Simulation summary

crystal	space group	functional	long-wavelength birefringence in the independent-particle approximation	static refractive index in the independent-particle approximation
CuGeAsS	Pca2₁, No. 29	r2SCAN+rVV10 with independent particles and HSE06's gap, at long wavelengths	0.133	3.40